{"formula": "trigonal YInAlN3", "sg": "P-3m1", "case": "P-3m1 atomic arrangement with 33% mixed pairs", "xc": "PBEsol", "remark": "doubtful: it includes the strain energy of another functional's geometry", "E − E(P3m1 ordering) [meV/atom]": 2.537}
{"formula": "Sc2InN3", "sg": "P-3m1", "case": "+2% biaxial strain in the (10-10) plane, other dimensions held", "xc": "r2SCAN", "lowest ω_opt(Γ) (< 0 if imaginary) [1/cm]": 70.33, "mean high-frequency relative permittivity": 8.632, "long-wavelength index of refraction (isotropic average)": 2.938}
{"formula": "monoclinic RhPt2Pd2Au3", "sg": "P2/m", "case": "-3% biaxial strain parallel to (001)", "xc": "PBE", "remark": "doubtful", "mean density of states in a window of roughly ±0.2 eV centred on EF [states/eV per atom]": 1.228, "largest local spin magnetic moment μ_spin [μB]": 0.000}
{"formula": "trigonal InGaP2", "sg": "P3m1", "case": "+1.6% biaxial strain parallel to (0001)", "xc": "GFN1-xTB (tight binding)", "lowest ω_opt(Γ) (< 0 if imaginary) [1/cm]": 55.56}
{"formula": "monoclinic InGa5PAs5", "sg": "Cm", "case": "+1.5% biaxial strain parallel to (010)", "xc": "GFN1-xTB (tight binding)", "energy difference ΔE with respect to the unstrained lattice [meV/atom]": 4.020, "average in-plane stress (σxx + σyy)/2 (tensile > 0) [GPa]": 1.775}
{"formula": "rock-salt InN", "sg": "Fm-3m", "xc": "PBEsol", "lattice parameter along the a axis [Å]": 4.641, "theoretical density [g/cc]": 8.561, "average nearest-neighbor distance ⟨dNN⟩ [Å]": 2.320, "measured": "InN (hexagonal, P63mc): density = 6.88 g/cm³ (298 K)"}
{"formula": "Ti3Al", "sg": "P63/mmc", "case": "-2.25% biaxial strain in the (0001) plane, other dimensions held", "xc": "MACE-MPA-0 (machine-learned potential)", "remark": "without LO-TO splitting", "top zone-centre optical mode [1/cm]": 298}
{"formula": "rhombohedral Ga2Al3P3As2", "sg": "R3m", "case": "+0.75% [0001] uniaxial strain", "xc": "PBE+D3(BJ)", "calculated lowest direct band-gap energy E_dir [eV]": 1.165}
{"formula": "trigonal HfPtS2Se2", "sg": "P3m1", "xc": "PBE+D3(BJ)", "theoretical density [g/cc]": 7.520, "average nearest-neighbor distance ⟨dNN⟩ [Å]": 2.526, "lattice parameter along the a axis [Å]": 3.657, "length of lattice vector c [Å]": 11.35, "mean bond length between the Hf site and its 6 nearest neighbours [Å]": 2.549}
{"formula": "rhombohedral MgSnO3 (magnesium metastannate)", "sg": "R32", "xc": "LDA", "calculated electronic band gap [eV]": 2.28, "measured": "MgSnO3 (phase not stated): optical gap = 3.38 eV (film, direct allowed, spray-deposited from 1:1 Mg:Sn solution, annealed at 500 C, Tauc plot)"}
{"formula": "monoclinic AuSbS2", "sg": "C2/m", "xc": "PBE", "electronic density of states at the Fermi level N(EF) [states/eV per atom]": 0.225, "average Fermi velocity [10⁵ m/s]": 7.730}
{"formula": "monoclinic In2Al2S5O", "sg": "C2", "case": "+2% [100] uniaxial strain", "xc": "PBEsol", "lattice parameter along the a axis [Å]": 10.95, "b-axis lattice constant [Å]": 6.069, "length of lattice vector c [Å]": 6.433, "theoretical density [g/cc]": 4.274, "average nearest-neighbor distance ⟨dNN⟩ [Å]": 2.254, "distance from aluminum to the closest atom in its first coordination shell [Å]": 2.037}
{"formula": "tetragonal SnSe2 (tin diselenide)", "sg": "I-42d", "xc": "PBE", "theoretical density [g/cc]": 4.429, "average nearest-neighbor distance ⟨dNN⟩ [Å]": 2.577, "lattice parameter along the a axis [Å]": 6.295, "length of lattice vector c [Å]": 10.47, "mean bond length between the Sn site and its 4 nearest neighbours [Å]": 2.577, "measured": "SnSe2 (trigonal, P-3m1): density = 6.01 g/cm³"}
{"formula": "trigonal In6P3As2Sb", "sg": "P3m1", "xc": "PET-OMAD-S (machine-learned potential)", "atomic volume [Å³/atom]": 27.7}
{"formula": "CoAl", "sg": "R-3m", "case": "-1% biaxial strain in the (0001) plane", "xc": "PBEsol", "mean density of states in a window of roughly ±0.2 eV centred on EF [states/eV per atom]": 0.938, "average Fermi velocity [10⁵ m/s]": 3.407, "largest local spin magnetic moment μ_spin [μB]": 0.567, "energy difference ΔE with respect to the unstrained lattice [meV/atom]": 2.575, "average in-plane stress (σxx + σyy)/2 (tensile > 0) [GPa]": -3.175}
{"formula": "LiIn", "sg": "Fd-3m", "xc": "SevenNet-l3i5 (machine-learned potential)", "remark": "without LO-TO splitting", "top zone-centre optical mode [1/cm]": 217}